- transition state of the gas-phase ligand exchange Pt(acac)2 + BCl3 → Pt(acac)Cl + BCl2OC(CH3)(CHC(CH3)(O)), singlet path, step 2 of 2; acac: acetylacetonate: ωB97X-D3(BJ) Pt-O distance (bond that the reaction breaks) 2.03 Å, Pt-O Mayer bond order (bond that the reaction breaks) 0.45, B-Cl distance (bond that the reaction breaks) 2.84 Å, B-Cl Mayer bond order (bond that the reaction breaks) 0.19, Pt-Cl distance (bond that the reaction forms) 2.29 Å, Pt-Cl Mayer bond order (bond that the reaction forms) 0.75
- protolytic elimination of HF from PtF6 + HCOOH to form Pt(HCOO)F5 in the gas phase: ωB97X-D3(BJ) Pt-O distance (new bond in the first product) 2.04 Å, Pt-O Mayer bond order (new bond in the first product) 0.51, Hirshfeld charge on the Pt in the first product 0.90 e, H-F distance (new bond in the second product) 0.93 Å, H-F Mayer bond order (new bond in the second product) 0.97